Computed values

[r²SCAN+rVV10] ScCaKBr6 in No. 163: electron density-of-states effective mass = 27 m₀, effective DOS N_c (T = 300 K) = 3.5e+21 cm⁻³, energy difference between the first and second conduction bands = 0.00 eV, effective mass (holes) = 4.0 m₀, valence band DOS mass = 10 m₀, effective density of states for holes at room temperature = 8.3e+20 cm⁻³
[r²SCAN] SnMn2Sc6 in No. 71: shear modulus of elasticity = 34.4 GPa, modulus of elasticity in tension = 87.2 GPa, negative ratio of transverse to axial strain = 0.27, crystallographic density D_x = 4.21 g cm⁻³, bulk modulus B = 62.1 GPa, universal anisotropy factor A_U = 0.25
[r²SCAN] Zn3AuPdRhZr3 in No. 174: ε_2^inter(3 eV) = 13, ε_2^inter(5 eV) = 9.2
[r²SCAN] TaYCa2N4 in No. 10: electric field gradient (EFG) V_zz at yttrium nuclei = 5.96 ×10²¹ V/m², Y quadrupolar asymmetry parameter η_Q = 0.78, electric field gradient (EFG) V_zz at tantalum nuclei = -29.4 ×10²¹ V/m², Ta quadrupolar asymmetry parameter η_Q = 0.22, Ta quadrupolar coupling magnitude = 2256 MHz, highest Ta NQR frequency = 481 MHz
[r²SCAN] Ba2Au6SiBi in No. 166: formation energy from the elements = -0.6 eV/atom
[r²SCAN+rVV10] CeTl2RbI8 in No. 2: density of states at the Fermi level with spin-orbit coupling = 0.34 per eV per atom
[r²SCAN] ZnMn4SiC2 in No. 187: formation energy from the elements = -0.1 eV/atom
[r²SCAN+U] NpIn2CsCl6 in No. 146: formation energy from the elements = -1.8 eV/atom